1. Ca8AgN4 (I4/m): r2SCAN net spin moment 0.06 Bohr magnetons per atom
2. GdMnON (P4/nmm): r2SCAN net spin moment 0.00 Bohr magnetons per atom